Task: estimate the optB88-vdW result for Ca3SbIBr2 in P4/mmm.
Answer: hole effective mass m_h* harmonically averaged over directions 0.308 m0

Task: estimate the PBEsol result for RbZnP in P-6m2.
Answer: hole effective mass m_h* harmonically averaged over directions 0.240 m0, polycrystalline shear modulus in the Voigt-Reuss-Hill approximation 26.79 GPa, VRH-averaged elastic modulus E 65.53 GPa, elastic tensor component C11 111.8 GPa and elastic tensor component C12 32.72 GPa

Q: What does PBEsol give for CaLaPTe in R3m?
A: The hole effective mass m_h* harmonically averaged over directions is 0.358 m0, the polycrystalline shear modulus in the Voigt-Reuss-Hill approximation is 32.77 GPa, the VRH-averaged elastic modulus E is 81.95 GPa, the elastic tensor component C11 is 99.55 GPa and the elastic tensor component C12 is 30.40 GPa.

Task: estimate the r²SCAN+D3(BJ) result for BiSbSe3 in P2/m.
Answer: hole effective mass m_h* harmonically averaged over directions 0.251 m0, max. Γ phonon freq. (computed cell) 198.7 cm-1 and E_mix (ref. Bi2Se3 and Sb2Se3, both R-3m) 1.154 meV/atom

Q: What does PBEsol give for CaSrICl3 in R3m?
A: The hole effective mass m_h* harmonically averaged over directions is 1.251 m0, the polycrystalline shear modulus in the Voigt-Reuss-Hill approximation is 7.99 GPa, the VRH-averaged elastic modulus E is 21.10 GPa, the elastic tensor component C11 is 40.13 GPa and the elastic tensor component C12 is 18.97 GPa.

Q: What does r²SCAN+rVV10 give for RbIn4I5 in I4/m?
A: The hole effective mass m_h* harmonically averaged over directions is 0.471 m0.

Q: What does r²SCAN give for K5AuAs2 in R-3m (remark: doubtful)?
A: The hole effective mass m_h* harmonically averaged over directions is 2.817 m0.

Q: What does r²SCAN give for MgHg2Be2S5 in Imm2?
A: The hole effective mass m_h* harmonically averaged over directions is 0.523 m0.